Within ωB97X-D3(BJ), the reactant complex of the gas-phase protolysis Ir(acac)3 + HCl → Ir(acac)2Cl + Hacac (singlet; Hacac: acetylacetone (enol), acac: acetylacetonate) is found to have an entropy relative to the separated reactants at 298 K and 1 bar of -121.5 J/(mol K) and a sum of Hirshfeld atomic charges Σq over the fragment from reactant 1 of 0.08 e.
a two-atom system of uncharged Li and Ag in free space (interaction energy as a fraction of the bare internuclear repulsion, lowest state identified) was studied in scalar-relativistic r2SCAN (remark: not checked against measurements), where its screening function at an interatomic distance of 0.8 Å equals 0.0272, its screening function at an interatomic distance of 0.9 Å equals 0.0192, its screening function at an interatomic distance of 1 Å equals 0.0133, its screening function at an interatomic distance of 1.1 Å equals 0.00918, its screening function at an interatomic distance of 1.2 Å equals 0.00626 and its screening function at an interatomic distance of 1.3 Å equals 0.00418.